With PBE, we obtain for SnWSe₅ (space group I4mm, tetragonal) (remark: doubtful: it includes the strain energy of another functional's geometry) an enthalpy of formation of 0.1 eV atom⁻¹.

With HSE03, we obtain for CaMnAsBi (space group I4/mmm, tetragonal) (+3% equibiaxial strain in (001)) (remark: doubtful: the step to a band edge, which was taken from another method's bands, may not hold here) a calculated Eg^dir of 0.457 eV.